At the PET-MAD-S 1.6 (machine-learned potential) level, RuSi$_{2}$ in Fm$\bar{3}$m shows a lowest optical phonon at the zone centre (negative if imaginary) of 206.8 cm⁻¹.

According to PET-OMat-S (machine-learned potential), Rb3GaP2 in C2/c has a lowest optical phonon at the zone centre (negative if imaginary) of 16.97 cm⁻¹.